Simulation summary

1. Dy3Rh2PdBi3 [P-62m]: r2SCAN volume 23 Å^3/atom
2. Ca2ZrSi3O10 [P-1]: r2SCAN heat of formation -3.3 eV per atom
3. Mg3Pd [Fm-3m]: r²SCAN, for the best-conducting or the mean polarisation (remark: above a zero of ε1 at 1.91 eV that is too damped to count) lowest plasmon energy for the electric field along the most conductive direction or averaged over directions 12.04 eV
4. K2P2S6 [Immm]: r2SCAN heat of formation -0.8 eV per atom